- hexagonal Mg-Zr compound Mg$_{3}$Zr$_{4}$ (P6$_{3}$/m, #176), (0001) slab, d$_{slab}$ = 5.0 Å: PET-OMAD-S (machine-learned potential) specific surface energy 1.20 J/m2
- tetragonal Zr-Pt-Ga compound Zr$_{4}$PtGa (P4/mcc, #124), (101) slab, d$_{slab}$ = 6.3 Å: r2SCAN specific surface energy 1.80 J/m2